Computed values

formula, symmetry, method, mean atomic volume [Å^3/atom]
Hf5In, P-62m, r²SCAN, 22.1
Sc2TaCo5B2, P4/mbm, r²SCAN, 11.7